DFT (r2SCAN) run on MoC (P-6m2), interstitial Ni (remark: not checked against measurements) finished: solution energy (against bulk Ni) = 5.00 eV
DFT (r2SCAN) run on iridium dioxide (P4₂/mnm, tetragonal), Be at the Ir position, chemical potentials bounded by the elemental phases or spontaneous vacancy formation, competing compounds not considered (remark: not checked against measurements) finished: solution energy (Ir-rich, Be from bulk Be) = -2.16 eV, solution energy (O-rich, Be from bulk Be) = -5.02 eV
HSE06-D3(BJ)//r²SCAN+rVV10 run on NH₂/H-terminated GaN(101̄0), with one NH₂ per surface Ga and one H per surface N, reaction N-H* + Ga(NMe2)3 → N-Ga(NMe2)2* + HNMe2 (first ligand exchange), cell cross-section 0.99 nm² parallel to the surface (remark: r2SCAN+rVV10 missed its lab check on barriers) finished: activation barrier (from the adsorbed state) = 0.79 eV, transition-state energy (relative to the separated reactants) = -0.61 eV, reverse barrier (from the adsorbed products) = 0.26 eV
DFT (r2SCAN) run on amorphous gallium-zinc oxide (2:1 Ga:Zn), O atom (bonded to 1 Ga and 3 Zn; 3.20 Å from the defect) at interstitial H (charge +1; as a hydroxyl; nearest metals Zn at 2.4 Å, Zn at 2.5 Å, Ga at 2.6 Å, Zn at 2.7 Å and Ga at 3.0 Å) (remark: such values missed their lab check; a learned potential made the glass; includes a lasting rearrangement of the glass; the sign means little, as η is near 1) finished: quadrupole coupling C_Q of ¹⁷O = 2.68 MHz, field-gradient asymmetry η = 0.98
optB86b-vdW on r²SCAN geometries run on aluminum (Fm3̄m, cubic), Li diffusing by the vacancy mechanism, replacing aluminum, with an aluminum-site vacancy as its partner (remark: the same calculation in r2SCAN missed its lab check on differences between solutes) finished: activation energy of diffusion with equilibrium vacancies = 1.18 eV, activation energy of diffusion at a fixed vacancy concentration = 0.66 eV
r²SCAN+rVV10//rev-vdW-DF2 run on surface reaction SiH₂I₂* → SiHI₂* + H* on silicon-terminated TaSi₂(101̄2) precovered with 7.9 CH₃O/nm², 1.53 nm² of surface per periodic cell (remark: the same calculation in rev-vdW-DF2 missed its lab check on clean surfaces' barriers; the surface itself rearranges; the layer rearranges into a lower form than its reference; the layer has a lower arrangement that the search missed; counts from the reactant's rearranged layer; the top may be too high, as its layer is in a higher form than the reactant's; the search may have missed a lower arrangement of the layer; may include a further rebuilding of the surface) finished: reverse activation barrier from the separately adsorbed products = 1.80 eV
hybrid DFT (HSE06) run on monoclinic HfO2 (P21/c), N on O's site next to Nb on Hf's site, charge +1, spin 1/2, on the O site with 3 Hf at a mean 2.08 Å, about C1 symmetry, nucleus: N with 1 Nb at 2.01 Å and 2 Hf at 2.17 to 2.23 Å, part of the defect and with the most spin (remark: this charge is never the stable one) finished: isotropic ¹⁴N hyperfine coupling a = 19.0 MHz, axial ¹⁴N hyperfine coupling b (A∥ = a + 2b) = 36.1 MHz, quadrupole coupling eQVzz/h of ¹⁴N = 6.09 MHz, field-gradient asymmetry η = 0.20, net spin on the atom (in its Voronoi cell) = 0.834 electrons, net s spin on the atom (in its PAW sphere) = 0.017 electrons
ωB97X-D3(BJ) run on reactant complex of the gas-phase ligand exchange Ta((CH3)3CN)(N(CH3)2)3 + Al(CH3)2Cl → Ta((CH3)3CN)(N(CH3)2)2Cl + Al(N(CH3)2)(CH3)2, multiplicity: singlet finished: Al-N distance (bond that the reaction forms) = 4.04 Å, Al-N Mayer bond order (bond that the reaction forms) = 0.00
r²SCAN on r²SCAN+rVV10 geometries run on HfS₂(P-3m1):Cl_S 5.56%, 1.7×10²¹ cm⁻³, regular array of neutral impurities in a bulk layered crystal clamped at its undoped r2SCAN+rVV10 lattice (remark: not checked against measurements) finished: change from spin-orbit coupling in the Fermi level's depth in the band (undoped host with as many electrons in rigid bands) = 0.000 eV
HSE06 on r²SCAN geometries run on amorphous In-Ga-Zn oxide (In:Ga:Zn = 1:4:1), O atom (bonded to 3 In; 3.31 Å from the defect) at an O vacancy holding one H (charge -1; as H on metal; the missing O was bonded to 3 Ga; nearest metals Ga at 1.5 Å, Ga at 2.1 Å, Ga at 2.4 Å, Ga at 3.7 Å and Ga at 3.8 Å) (remark: such values missed their lab check; a learned potential made the glass; metals trap two of the electrons, and in HSE06 such forms are almost never as stable as charge +1) finished: quadrupole coupling C_Q of ¹⁷O = 5.18 MHz
DFT (r2SCAN) run on SnS-type SiGeSeTe monolayer with Si and Se on top and Ge and Te on the bottom, relaxed from a polar initial structure (remark: not checked against measurements; the polarization's branch is taken from another method; another form is lower than the polar one) finished: in-plane 2D polarization = 537 pC/m, effective charge of a metal atom over its polar displacement = 4.6 e
DFT (r2SCAN) run on Sc at the bcc Mo Σ11 (332)[11̄0] symmetric tilt boundary, solute on the Mo site 2.5 Å away from the interface plane, boundary area of 0.93 nm² per solute atom (remark: this method missed its lab check) finished: segregation energy from a substitutional site in bulk Mo (negative if bound) = -0.24 eV
r²SCAN+rVV10 run on a free-standing (010) film of 10 cation layers cut from θ (C2/m) Al2O3, indexed on a 11.8 × 2.9 × 5.6 Å cell, with 3 H2O taken up on each face per 64 Å² cell (remark: not checked against measurements) finished: effective coordination number in cation layer 1 (counted from the surface, mean of both faces) = 4.1, effective coordination number in cation layer 2 (counted from the surface, mean of both faces) = 4.9, effective coordination number in cation layer 3 (counted from the surface, mean of both faces) = 4.8, effective coordination number in cation layer 4 (counted from the surface, mean of both faces) = 4.9, effective coordination number in cation layer 5 (counted from the surface, mean of both faces) = 4.9
r²SCAN with a full core hole run on amorphous indium gallium zinc oxide with an atomic ratio of In:Ga:Zn = 2:1:3, O atom (neighbours In at 2.04 Å (which has 4 O), In at 2.13 Å (5 O), In at 2.18 Å (6 O)), quenched sample no. 3, free of defects, convolved with a 1 eV broadening function, energies calibrated on the observed peak of ZnO (remark: not checked against measurements; a learned potential made the glass) finished: peak cross-section of the O K-edge absorption (1st of 3 peaks) = 0.69 Mb, peak cross-section of the O K-edge absorption (2nd of 3 peaks) = 0.74 Mb, peak cross-section of the O K-edge absorption (3rd of 3 peaks) = 0.86 Mb
binary-encounter-Bethe (BEB) theory on G0W0 levels//ωB97X-D3(BJ) run on gaseous RuO2Br2, name: dibromodioxoruthenium (remark: not checked against measurements) finished: electron-impact ionization rate coefficient (Maxwellian electrons, kT = 2 eV) = 3.6e-16 m³/s, electron-impact ionization rate coefficient (Maxwellian electrons, kT = 3 eV) = 3.2e-15 m³/s, electron-impact ionization rate coefficient (Maxwellian electrons, kT = 5 eV) = 2.1e-14 m³/s, electron-impact ionization rate coefficient (Maxwellian electrons, kT = 10 eV) = 1.1e-13 m³/s
DFT (r2SCAN) run on P on a Ru site at the Σ9 (221)[11̄0] symmetric tilt grain boundary of CsCl-structured RuAl, preferred segregation site, areal solute density 1/0.80 nm⁻² finished: shortest P-Ru distance from the solute = 2.31 Å, shortest P-Al distance from the solute = 2.37 Å, Bader charge of the P solute = -0.87 e, Voronoi volume of the P solute = 14.4 Å³